Calculated properties

BeTe in P42/mnm, +2% uniaxial strain along [110] | AM05 | mean electronic relative permittivity: 7.028 | long-wavelength refractive index (mean over directions): 2.651; vs experimental value: unstrained BeTe (F-43m): refractive index 2.65 (at 589 nm); unstrained BeTe (zinc blende, F-43m): electronic permittivity 7 (298 K, infrared reflection)
Cs3LaLu2S6 in No. 8 | GAM | mean electronic relative permittivity: 4.634 | long-wavelength refractive index (mean over directions): 2.153
zinc-blende CdS | LDA (remark: doubtful) | mean electronic relative permittivity: 6.616 | long-wavelength refractive index (mean over directions): 2.572; vs experimental value: electronic permittivity 5.27 (zincblende), refractive index 2.5 (hawleyite, at 589 nm)
ordered LiIn0.5Ga0.5Se2 in No. 82, pressurized to 1.5 GPa | r2SCAN+D4 | mean electronic relative permittivity: 5.394 | long-wavelength refractive index (mean over directions): 2.322 | birefringence (extraordinary less ordinary index): 0.073
Sn3Pb5O12 in No. 1, (001) in-plane biaxial strain of -0.5% | r²SCAN (remark: doubtful) | mean electronic relative permittivity: 6.284 | long-wavelength refractive index (mean over directions): 2.507
InVO4 in No. 141 | GGA-PBEsol | mean electronic relative permittivity: 4.879 | long-wavelength refractive index (mean over directions): 2.209 | birefringence (extraordinary less ordinary index): 0.141
ordered AuAl0.5Ga0.5S2 in No. 82, in the Ag2AlGaS4 lattice | r²SCAN (remark: doubtful) | mean electronic relative permittivity: 7.633 | long-wavelength refractive index (mean over directions): 2.763
Na4Ag2Br5Cl in Cmmm | r2SCAN+D3(BJ)-ATM | mean electronic relative permittivity: 3.349 | long-wavelength refractive index (mean over directions): 1.830